DFT results

* a Ga vacancy near the interface of Si3N4 on the polar faces of Al0.25Ga0.75N, 0.7 Å into the Al0.25Ga0.75N from interface 1, the metal face, (0001), of Al0.25Ga0.75N against Si3N4, at a site bonded to 4 N: TASK (remark: one site in one model; includes a wider rearrangement of the stack; not converged with the cell's size; the same calculation in HSE06 missed its lab check) Fermi level position above the Al₀.₂₅Ga₀.₇₅N VBM where the stable charge state changes between +3 and +1 0.35 eV
* an Al vacancy near the interface of SiO2 on the polar faces of Al0.25Ga0.75N, 5.8 Å into the Al0.25Ga0.75N from interface 1, the metal face, (0001), of Al0.25Ga0.75N against SiO2, at a site bonded to 4 N: TASK (remark: one site in one model; one charge is only metastable; the defect moves or rebonds away from this site; not converged with the cell's size; an unsure charge correction; the same calculation in HSE06 missed its lab check) Fermi level position above the Al₀.₂₅Ga₀.₇₅N VBM where the stable charge state changes between +4 and +3 -0.23 eV